DFT results

| crystal | case | theory | remark | deformation energy vs. the unstressed lattice [meV per formula unit] | mean in-plane stress σ<sub>∥</sub> (tension positive) [GPa] |
|---|---|---|---|---|---|
| rutile polymorph of TiO<sub>2</sub> | (110)-oriented film under +0.5% biaxial strain, space group Imma | r²SCAN+rVV10 | not checked against measurements; its symmetry isn't settled | 2.8 | 2.6 |
| CaTiO<sub>3</sub> (perovskite) | pseudomorphic (001) layer, equibiaxial strain +1%, crystal symmetry P1 | GGA-PBEsol | not checked against measurements | 11.9 | 3.0 |